Calculated properties

According to DFT (PBEsol), the lanthanum titanium oxide La2TiO5 (P2_1/c) has a shear modulus of 37 GPa and a Young's modulus of 99 GPa.
According to r2SCAN meta-GGA, Ac2PdHg intermetallic (Fm-3m) has a shear modulus of 16 GPa and a Young's modulus of 43 GPa.
According to r2SCAN meta-GGA, ordered Ge0.5Si0.5 (R-3m) has a shear modulus of 63 GPa and a Young's modulus of 151 GPa.
According to r2SCAN meta-GGA, the lanthanum silver indium selenide La3AgIn2Se8 (I-42d) has a shear modulus of 18 GPa and a Young's modulus of 47 GPa.
At the r2SCAN meta-GGA level, the magnesium palladium boride MgPd3B (Pnma) shows a shear modulus of 36 GPa and a Young's modulus of 101 GPa.
At the r²SCAN+rVV10 level, Sr2PH (P2_1/c) shows a shear modulus of 27 GPa and a Young's modulus of 65 GPa.
At the r²SCAN+U level, the bismuth cobalt manganese oxide Bi2CoMnO6 (R3) shows a shear modulus of 51 GPa and a Young's modulus of 134 GPa.
According to r2SCAN meta-GGA, TbScSe2 (R-3m) has a shear modulus of 40 GPa and a Young's modulus of 104 GPa.
According to r2SCAN meta-GGA, HfIrSn intermetallic (F-43m) has a shear modulus of 49 GPa.
At the r²SCAN+rVV10 level, LiBe5NOF12 (P1) shows a shear modulus of 15 GPa and a Young's modulus of 37 GPa.
At the r²SCAN+rVV10 level, ordered GeTe0.75Se0.25 (R3m) shows a shear modulus of 27 GPa and a Young's modulus of 65 GPa.
According to r²SCAN+U, the iron tantalum oxide FeTaO4 (P2_1/c) has a shear modulus of 106 GPa and a Young's modulus of 273 GPa.
At the r2SCAN meta-GGA level, Tb2Ni6Al9Sn intermetallic (P6/mmm) shows a shear modulus of 81 GPa and a Young's modulus of 201 GPa.
According to DFT (PBEsol), the platinum telluride PtTe (P6_3/mmc) has a shear modulus of 20 GPa and a Young's modulus of 58 GPa.
According to r²SCAN+U, the molybdenum oxide Mo2O5 (Pmmn) has a shear modulus of 46 GPa and a Young's modulus of 122 GPa.
At the r2SCAN meta-GGA level, La4LuBiV6O24 (F222) shows a shear modulus of 38 GPa and a Young's modulus of 104 GPa.
According to r2SCAN meta-GGA, the magnesium nickel antimonide Mg5Ni5Sb (P3m1) has a shear modulus of 52 GPa and a Young's modulus of 132 GPa.
According to r2SCAN meta-GGA, the scandium zirconium titanium boride ScZrTiB6 (P6mm) has a shear modulus of 240 GPa and a Young's modulus of 535 GPa.
According to r2SCAN meta-GGA, the samarium aluminum carbide SmAl2C2 (Pnma) has a shear modulus of 85 GPa and a Young's modulus of 214 GPa.
At the r2SCAN meta-GGA level, the barium nickel fluoride BaNi4F12 (Im-3) shows a shear modulus of 47 GPa and a Young's modulus of 107 GPa.
According to DFT (PBEsol), the scandium indium sulfide ScIn4S6 (C2/m) has a shear modulus of 24 GPa and a Young's modulus of 63 GPa.
At the r²SCAN+U level, the calcium cobalt oxide CaCo5O10 (Cc) shows a shear modulus of 45 GPa and a Young's modulus of 112 GPa.
According to r2SCAN meta-GGA, W2PN (P-6m2) has a shear modulus of 156 GPa and a Young's modulus of 402 GPa.
According to r²SCAN+U, Nb11VO12 (I4/mmm) has a shear modulus of 152 GPa and a Young's modulus of 379 GPa.
At the r²SCAN+rVV10 level, the zinc titanium oxide ZnTiO3 (R-3c) shows a shear modulus of 103 GPa and a Young's modulus of 268 GPa.
According to r²SCAN+U, the nickel oxide Ni11O12 (P-3m1) has a shear modulus of 98 GPa and a Young's modulus of 253 GPa.
At the r²SCAN+U level, CuBe4CoO6 (R3m) shows a shear modulus of 115 GPa and a Young's modulus of 294 GPa.
According to r2SCAN meta-GGA, Na3As (P63/mmc) has a shear modulus of 16 GPa and a Young's modulus of 39 GPa.
At the r2SCAN meta-GGA level, NaBa2CaHf3TaO12 (P1) shows a shear modulus of 92 GPa and a Young's modulus of 227 GPa.
At the r2SCAN meta-GGA level, Ta2O3N (Pn-3m) shows a shear modulus of 84 GPa and a Young's modulus of 232 GPa.
According to DFT (PBEsol), In5Se2S4 (C2/m) has a shear modulus of 26 GPa and a Young's modulus of 67 GPa.
At the r2SCAN meta-GGA level, TaNb2Sn (Cmcm) shows a shear modulus of 58 GPa and a Young's modulus of 157 GPa.